Within LAK, Mo2Al2RuC5 in R3m is found to have a density of electronic states g(E) within roughly 0.2 eV on either side of the Fermi level of 0.623 states/eV per atom.
Within GGA-PBEsol, LaCo2B2 in I4/mmm is found to have a density of electronic states g(E) within roughly 0.2 eV on either side of the Fermi level of 0.439 states/eV per atom.
Within v2-sregTM, InNi2Pd in P4/mmm is found to have a density of electronic states g(E) within roughly 0.2 eV on either side of the Fermi level of 0.783 states/eV per atom, an average band velocity magnitude at EF of 2.968 10⁵ m/s, a spin polarization near EF of -63.01 % and a maximum local spin moment of 0.374 μ_B.
Within r²SCAN, cobalt distannide in I4/mcm (-2.25% strain along [001], no Poisson relaxation) is found to have a density of electronic states g(E) within roughly 0.2 eV on either side of the Fermi level of 0.413 states/eV per atom, an energy relative to the unstrained structure of 6.290 meV/atom and a uniaxial normal stress (compression negative) of -5.199 GPa.
Li2PtY3 in P-3m1 was studied in TASK, where its density of electronic states g(E) within roughly 0.2 eV on either side of the Fermi level equals 0.513 states/eV per atom.
Sn2Cd2SSeTe2 in R3m (with the lattice vectors of Sn2Pb2SSeTe2) was studied in GGA-PBEsol, where its density of electronic states g(E) within roughly 0.2 eV on either side of the Fermi level equals 0.114 states/eV per atom.
AlSi4Mo5 in P4/mmm was studied in r²SCAN, where its density of electronic states g(E) within roughly 0.2 eV on either side of the Fermi level equals 1.065 states/eV per atom.
CrPt5 in P4/mmm was studied in optB88-vdW, where its density of electronic states g(E) within roughly 0.2 eV on either side of the Fermi level equals 1.285 states/eV per atom, its spin polarization near EF equals 7.45 % and its maximum local spin moment equals 0.753 μ_B.
L21 InAu2Ce was studied in HSE06, where its density of electronic states g(E) within roughly 0.2 eV on either side of the Fermi level equals 0.324 states/eV per atom, its spin polarization near EF equals -3.69 % and its maximum local spin moment equals 0.958 μ_B.
MoCrTi2 in P4/mmm (with the lattice vectors of V2CrMo) was studied in HSE06, where its density of electronic states g(E) within roughly 0.2 eV on either side of the Fermi level equals 0.571 states/eV per atom, its spin polarization near EF equals -17.37 % and its maximum local spin moment equals 2.812 μ_B.
Within r²SCAN, Sc5P4Sb in R-3m is found to have a density of electronic states g(E) within roughly 0.2 eV on either side of the Fermi level of 0.168 states/eV per atom.
Ir2CrMn in P2/m was studied in GGA-PBEsol, where its density of electronic states g(E) within roughly 0.2 eV on either side of the Fermi level equals 0.817 states/eV per atom.
Within HSEsol, PbIr7 in Fm-3m (remark: doubtful) is found to have a density of electronic states g(E) within roughly 0.2 eV on either side of the Fermi level of 0.469 states/eV per atom.
Au6PdTi in C2/m ([100] axis strained uniaxially by +2%) was studied in MGGAC, where its density of electronic states g(E) within roughly 0.2 eV on either side of the Fermi level equals 0.568 states/eV per atom.
Within BEEF-vdW, GaZr4SiC2 in P-6m2 (+2.4% biaxial strain in (10-10), no Poisson relaxation) is found to have a density of electronic states g(E) within roughly 0.2 eV on either side of the Fermi level of 0.371 states/eV per atom.
Within r²SCAN, Pd6Pt2Fe in C2/m is found to have a density of electronic states g(E) within roughly 0.2 eV on either side of the Fermi level of 0.899 states/eV per atom, a spin polarization near EF of -25.09 % and a maximum local spin moment of 3.610 μ_B.